Calculated properties

r²SCAN run on CaLaPd2P2 (space group P-3m1) finished: elastic constant (C11) = 190 GPa, elastic constant (C12) = 101 GPa, elastic constant (C13) = 46.4 GPa, elastic constant (C33) = 126 GPa, elastic constant (C44) = 37.9 GPa, elastic constant (C14) = -9.3 GPa
r2SCAN+rVV10 run on difluorobenzene (C6H4F2) (space group P21/c, monoclinic) finished: elastic constant (C11) = 14.2 GPa, elastic constant (C12) = 9.1 GPa, elastic constant (C13) = 8.9 GPa, elastic constant (C22) = 14.4 GPa, elastic constant (C23) = 8.1 GPa, elastic constant (C33) = 16.7 GPa
r²SCAN run on CrAl2GaS6 (space group C2/c, monoclinic) finished: elastic constant (C11) = 136 GPa, elastic constant (C12) = 45.9 GPa, elastic constant (C13) = 53.3 GPa, elastic constant (C22) = 147 GPa, elastic constant (C23) = 62.2 GPa, elastic constant (C33) = 154 GPa
r2SCAN+rVV10 run on CuPd2Sr6 (space group C2/m, monoclinic) finished: elastic constant (C44) = 7.9 GPa, elastic constant (C55) = 6.5 GPa, elastic constant (C66) = 10.2 GPa, elastic constant (C15) = 1.9 GPa, elastic constant (C25) = 0.1 GPa, elastic constant (C35) = 2.2 GPa
r²SCAN run on luzonite AlGa3As4 (space group P-43m, cubic) finished: elastic constant (C11) = 117 GPa, elastic constant (C12) = 51.4 GPa, elastic constant (C44) = 59.6 GPa
r²SCAN run on La4YAg (space group P4/mmm) finished: elastic constant (C11) = 59.3 GPa, elastic constant (C12) = 11.2 GPa, elastic constant (C13) = 24.1 GPa, elastic constant (C33) = 45.5 GPa, elastic constant (C44) = 28.4 GPa, elastic constant (C66) = 13.4 GPa
r2SCAN+rVV10 run on C12H26N6O8 (space group P-1, triclinic) finished: elastic constant (C24) = -17.3 GPa, elastic constant (C25) = 11.3 GPa, elastic constant (C26) = 4.7 GPa, elastic constant (C34) = -14.0 GPa, elastic constant (C35) = 22.0 GPa, elastic constant (C36) = -4.7 GPa
r²SCAN run on MgV2O6 (space group C2/m) finished: elastic constant (C44) = 58.5 GPa, elastic constant (C55) = 31.1 GPa, elastic constant (C66) = 27.9 GPa, elastic constant (C15) = -23.5 GPa, elastic constant (C25) = 26.9 GPa, elastic constant (C35) = -27.4 GPa
r²SCAN run on TiScSbO6 (space group P-31c, trigonal) finished: elastic constant (C11) = 341 GPa, elastic constant (C12) = 154 GPa, elastic constant (C13) = 116 GPa, elastic constant (C33) = 218 GPa, elastic constant (C44) = 96.6 GPa, elastic constant (C15) = 10.9 GPa
r²SCAN run on CoCrV4 (space group P4/mmm, tetragonal) finished: elastic constant (C11) = 308 GPa, elastic constant (C12) = 114 GPa, elastic constant (C13) = 107 GPa, elastic constant (C33) = 251 GPa, elastic constant (C44) = 63.6 GPa, elastic constant (C66) = 50.2 GPa
r²SCAN run on Mo3W2Nb4 (space group P-3m1, trigonal) finished: elastic constant (C11) = 354 GPa, elastic constant (C12) = 173 GPa, elastic constant (C13) = 187 GPa, elastic constant (C33) = 340 GPa, elastic constant (C44) = 114 GPa, elastic constant (C14) = 28.6 GPa
r²SCAN run on CuTiHf (space group P4/mmm, tetragonal) finished: elastic constant (C11) = 211 GPa, elastic constant (C12) = 74.7 GPa, elastic constant (C13) = 105 GPa, elastic constant (C33) = 171 GPa, elastic constant (C44) = 76.8 GPa, elastic constant (C66) = 50.8 GPa
r²SCAN run on AlIn2ZnBa (space group I-4m2, tetragonal) (remark: elastically unstable) finished: elastic constant (C11) = 63.8 GPa, elastic constant (C12) = 47.7 GPa, elastic constant (C13) = 33.6 GPa, elastic constant (C33) = 74.2 GPa, elastic constant (C44) = -8.1 GPa, elastic constant (C66) = 25.8 GPa
r²SCAN run on Au2Ca3 (space group P4/mbm, tetragonal) finished: elastic constant (C11) = 69.5 GPa, elastic constant (C12) = 33.0 GPa, elastic constant (C13) = 37.4 GPa, elastic constant (C33) = 58.6 GPa, elastic constant (C44) = 21.4 GPa, elastic constant (C66) = 18.0 GPa
r²SCAN run on Pd2La2O5 (space group P42/m, tetragonal) finished: elastic constant (C16) = 21.2 GPa
r²SCAN run on Ga2ZnMn2 (space group C2/m, monoclinic) finished: elastic constant (C46) = -14.6 GPa
r²SCAN run on MoNiIr2 (space group Pmmn) finished: elastic constant (C11) = 572 GPa, elastic constant (C12) = 189 GPa, elastic constant (C13) = 239 GPa, elastic constant (C22) = 550 GPa, elastic constant (C23) = 212 GPa, elastic constant (C33) = 506 GPa
r²SCAN run on stannite copper cobalt tin sulfide finished: elastic constant (C11) = 105 GPa, elastic constant (C12) = 67.8 GPa, elastic constant (C13) = 63.2 GPa, elastic constant (C33) = 103 GPa, elastic constant (C44) = 44.2 GPa, elastic constant (C66) = 49.2 GPa
r2SCAN+U+rVV10 run on chromium tetrafluoride (CrF4) (space group C2/c, monoclinic) finished: elastic constant (C11) = 46.0 GPa, elastic constant (C12) = 6.8 GPa, elastic constant (C13) = 6.5 GPa, elastic constant (C22) = 53.3 GPa, elastic constant (C23) = -5.8 GPa, elastic constant (C33) = 147 GPa
r²SCAN run on Zn2SrF7 (space group Cmmm, orthorhombic) (remark: elastically unstable) finished: elastic constant (C11) = 116 GPa, elastic constant (C12) = 60.5 GPa, elastic constant (C13) = 45.2 GPa, elastic constant (C22) = 143 GPa, elastic constant (C23) = 60.3 GPa, elastic constant (C33) = 189 GPa
r2SCAN+rVV10 run on In2ZnTe2S2 (space group P1, triclinic) finished: elastic constant (C45) = 0.1 GPa, elastic constant (C46) = 0.1 GPa, elastic constant (C56) = -1.0 GPa
r²SCAN run on V2CrTe3Se (space group Cm, monoclinic) finished: elastic constant (C44) = 45.0 GPa, elastic constant (C55) = 36.3 GPa, elastic constant (C66) = 35.7 GPa, elastic constant (C15) = -11.5 GPa, elastic constant (C25) = 9.5 GPa, elastic constant (C35) = 10.0 GPa
r²SCAN run on Ru2HfGe (space group Fm-3m) finished: elastic constant (C11) = 405 GPa, elastic constant (C12) = 147 GPa, elastic constant (C44) = 103 GPa
r²SCAN run on AgRuS2O8 (space group C2/m, monoclinic) finished: elastic constant (C44) = 28.3 GPa, elastic constant (C55) = 17.7 GPa, elastic constant (C66) = 33.0 GPa, elastic constant (C15) = 14.4 GPa, elastic constant (C25) = 19.4 GPa, elastic constant (C35) = 17.9 GPa